Simulation summary

Task: estimate the DFT (r2SCAN) result for CaIn2Rh2 (space group P4/mbm).
Answer: Bader partial charge averaged over Ca sites 1.32 e, Bader partial charge averaged over Rh sites -0.99 e and Bader partial charge averaged over In sites 0.33 e

Q: What does GW (G0W0@r2SCAN) give for Ag2InBS4 (space group I-4)?
A: The computed band gap Eg is 2.2 eV.

Q: What does r2SCAN+U give for CoMnRuO6 (space group P42nm)?
A: The Co-3d N(EF) per eV per Co atom is 0.079, the Mn-3d N(EF) per eV per Mn atom is 0.055, the Ru-4d N(EF) per eV per Ru atom is 0.48 and the O-2p N(EF) per eV per O atom is 0.089.

Task: estimate the r2SCAN+rVV10 result for Co3PtSe8 (space group C2/m).
Answer: bare conduction-electron plasma energy Ep 3.84 eV, minimum Drude plasma frequency over polarization directions 2.94 eV, lowest plasmon energy 21.62 eV, fraction of incident sunlight absorbed by an opaque specimen 47 %, VLT (10 nm film) 26 % and hyperbolic bandwidth 0.00 eV

Q: What does DFT (r2SCAN) give for Al4GaIr (space group I41/amd)?
A: The E_f is -0.5 eV per atom.

Task: estimate the r2SCAN+rVV10 result for ClMgS2Sb (space group C2/m).
Answer: me* along b 0.20 mₑ, effective electron mass at 18° to the c direction 0.95 mₑ and mn* at 18° to the bc-plane normal 4.7 mₑ

Task: estimate the DFT (r2SCAN) result for Li6OCl4 (space group R-3c).
Answer: average Bader volume of Li 3.5 Å^3, average Bader volume of O 16.8 Å^3 and average Bader volume of Cl 32.1 Å^3

Task: estimate the DFT (r2SCAN) result for Al6Co5Cu (space group Cmmm).
Answer: Cu local moment 0.04 μB

Task: estimate the DFT (r2SCAN) result for AlNb2Pt9 (space group P4/mmm).
Answer: density of states at the Fermi level with spin-orbit coupling 0.64 per eV per atom and SOC-corrected cohesive energy 5.87 eV per atom

Task: estimate the DFT (r2SCAN) result for CaMg2Se3 (space group Immm).
Answer: effective mass of electrons along the crystallographic a axis 0.40 mₑ, me* along b 0.52 mₑ and c-axis electron effective mass 0.53 mₑ

Q: What does DFT (r2SCAN) give for IrMgSrZn2 (space group P4/mmm)?
A: The volume per atom is 23 Å³ per atom.

Q: What does DFT (r2SCAN) give for Fe5Ir2Rh (space group I4/mmm)?
A: The E_f is -0.2 eV per atom.

Task: estimate the r2SCAN+rVV10 result for BiCaSc (space group I4/mmm).
Answer: Sc quadrupolar coupling magnitude 19.9 MHz, highest NQR transition frequency for Sc 4.11 MHz, electric field gradient Vzz at Bi 0.23 ×10²¹ V/m², asymmetry parameter of the electric field gradient at Bi 0.00, Bi quadrupolar coupling magnitude 2.30 MHz and highest NQR transition frequency for Bi 0.384 MHz

Q: What does DFT (r2SCAN) give for AuCuNbZn (space group P4mm)?
A: The Cu quadrupolar coupling magnitude is 1.70 MHz, the highest NQR transition frequency for Cu is 0.852 MHz, the electric field gradient Vzz at Zn is -0.87 ×10²¹ V/m², the asymmetry parameter of the electric field gradient at Zn is 0.00, the Zn quadrupolar coupling magnitude is 2.57 MHz and the highest NQR transition frequency for Zn is 0.770 MHz.

Task: estimate the DFT (r2SCAN) result for FeMnNbTa (space group F-43m).
Answer: interband part of Im ε(ω) at a photon energy of 3 eV 23 and interband part of Im ε(ω) at a photon energy of 5 eV 17

Q: What does DFT (r2SCAN) give for Cs2Ni2PuS4 (space group C2/m)?
A: The magnetic moment per atom is 0.2 Bohr magnetons per atom.